[GGA-PBEsol] SRO (space group No. 140), biaxial ε∥ = +1%, (110) plane: lowest optical phonon at the zone centre (negative if imaginary) = -74.96 cm⁻¹